formula; symmetry; case; method; remark; result
Ge₂PBr; -; 2D sheet, isotropic in-plane strain of -2.4%; HSE06; -; ionization potential 5.68 eV
ZnSiN₂; R3m; -; PBE+D3; -; electron effective mass 0.27 m₀
ordered ScAl₀.₅Ga₀.₅O₃; R3; -; PBEsol; -; electron effective mass 0.58 m₀
ZrSnTe₄; -; 2D sheet, isotropic in-plane strain of +1.6%; PBEsol; doubtful; D(E) averaged from about 0.2 eV below to about 0.2 eV above E_F 0.333 states/eV per atom